Computed values

RuRh3Al4 (Im-3m, #229) by r²SCAN → bulk modulus 219 GPa
Tl2Ag2Mo9Se11 (C2/c, #15) by HSE06 → volume 22.0 Å³/atom
Cs2PbSi (I41cd, #110) by r²SCAN → density 4.76 g/cm3, energy above the lowest-energy combination of other phases 82 meV/atom, crystal binding energy relative to isolated atoms 2.42 eV atom⁻¹
Mg3Ti4N7 (R3, #146) by r²SCAN → volume 9.6 Å³/atom